CrB (chromium monoboride), (001)-oriented slab, ≈9 Å thick, Cr → Nb substitution at the outermost Cr sites
functional: PBEsol
DOS near E_F (about ±0.2 eV): 0.688 states/eV per atom

PtTe (platinum telluride) (R3̄m), ultrathin sheet, 4 monolayers
functional: rev-vdW-DF2
DOS near E_F (about ±0.2 eV): 0.502 states/eV per atom

CoNi₂Si₆ (cobalt nickel silicide) (Immm), (110) slab, 12.3 Å thick layer
functional: PBEsol
DOS near E_F (about ±0.2 eV): 0.198 states/eV per atom

CoCu3Al2 (R-3m)
functional: PBEsol
DOS near E_F (about ±0.2 eV): 0.777 states/eV per atom
spin polarization near the Fermi level: -33.03 %
largest atomic spin magnetic moment: 0.793 μ_B

Ba₂Ni₅Ge₄ (barium nickel germanide) (C2/m), (100) slab, 16.2 Å thick layer
functional: r2SCAN
remark: doubtful
DOS near E_F (about ±0.2 eV): 0.494 states/eV per atom

hcp cesium(0001) surface, 4.4 Å thick layer
functional: r²SCAN+D3(BJ)
DOS near E_F (about ±0.2 eV): 1.025 states/eV per atom

AsNiSi(110) surface (F4̄3m), 5.9 Å thick layer
functional: LDA
DOS near E_F (about ±0.2 eV): 0.407 states/eV per atom

C54 titanium disilicide(001) surface, 6.4 Å thick layer
functional: r2SCAN
DOS near E_F (about ±0.2 eV): 0.840 states/eV per atom